PET-OMat-S (machine-learned potential) gives D1a Ni$_{4}$Mo (-1.5% uniaxial strain along [110]) an energy relative to the unstrained structure of 1.701 meV atom⁻¹ and a σ (uniaxial, tension positive) of -3.070 GPa. PET-OMat-S (machine-learned potential) gives TaCo (Pm-3m) (-2% biaxial strain in the (001) plane) (remark: not the ground state) an energy relative to the unstrained structure of 5.410 meV atom⁻¹ and an average in-plane stress (tensile positive) of -3.315 GPa. MACE-MPA-0 (machine-learned potential) gives TiRh3 (Pm-3m) (+3.6% biaxial strain in the (110) plane) an energy relative to the unstrained structure of 46.12 meV atom⁻¹ and an average in-plane stress (tensile positive) of 13.31 GPa. PBEsol predicts that Zn$_{11}$Mn$_{3}$ (Immm) (-3% biaxial strain in the (001) plane) (remark: doubtful) has an energy relative to the unstrained structure of 16.79 meV atom⁻¹. EAM (force field) predicts that Ta5Pd2 (I4/mmm) (+2.4% uniaxial strain along [100]) has an energy relative to the unstrained structure of 3.085 meV atom⁻¹ and a σ (uniaxial, tension positive) of 2.449 GPa. GAM gives CuAuBr$_{6}$ (R$\bar{3}$) (-3% biaxial strain in the (0001) plane) an energy relative to the unstrained structure of 2.948 meV atom⁻¹ and an average in-plane stress (tensile positive) of -0.419 GPa. PET-MAD-S 1.6 (machine-learned potential) predicts that hexagonal molybdenum phosphide (+2% biaxial strain in the (11-20) plane) has an energy relative to the unstrained structure of 15.77 meV atom⁻¹ and an average in-plane stress (tensile positive) of 8.543 GPa. GFN1-xTB (tight binding) predicts that brookite TiO2 (Pbca) (+2.25% shear strain between [001] and [010]) has an energy relative to the unstrained structure of 0.928 meV atom⁻¹ and a shear stress of 1.383 GPa.